Simulation summary

## gaseous MoF2(OH), name: difluoro(hydroxo)molybdenum
binary-encounter-Bethe (BEB) theory on Hartree-Fock orbitals with an ωB97M-V threshold results
remark: not checked against measurements; Hartree-Fock's electronic state may differ from DFT's
total electron-impact ionization cross section at the peak: 7.67 Å²
electron energy at which the ionization cross section peaks: 104 eV

## gaseous MnBr3, name: manganese tribromide
binary-encounter-Bethe (BEB) theory on Hartree-Fock orbitals with an ωB97M-V threshold results
remark: not checked against measurements; its ionization threshold is unsure; Hartree-Fock's electronic state may differ from DFT's
total electron-impact ionization cross section at the peak: 14.1 Å²
electron energy at which the ionization cross section peaks: 66 eV